* SnO [Pmn2$_{1}$], at a (010) biaxial strain of +2.4%: HSE06 hybrid DFT calculated maximum bandgap in the neighbourhood of the Fermi energy 2.166 eV, calculated energy gap between occupied and unoccupied states 2.166 eV; vs experimental value: unstrained SnO (P4/nmm): band gap 0.7 eV (indirect, optical absorption)
* ordered Ga$_{0.5}$Al$_{0.5}$As [P3m1]: DFT (PBE) calculated maximum bandgap in the neighbourhood of the Fermi energy 0.880 eV, calculated energy gap between occupied and unoccupied states 0.880 eV
* GeSiN$_{2}$O [P1], neutral Si-on-Ge antisite defect ($\mathrm{Si_{Ge}}$), calculated in a cell of 30 atoms: PBE0@PBE calculated maximum bandgap in the neighbourhood of the Fermi energy 6.276 eV, calculated energy gap between occupied and unoccupied states 6.276 eV
* LaY$_{2}$AlO$_{6}$ [R3]: PBE0@PBE calculated maximum bandgap in the neighbourhood of the Fermi energy 6.527 eV, calculated energy gap between occupied and unoccupied states 6.527 eV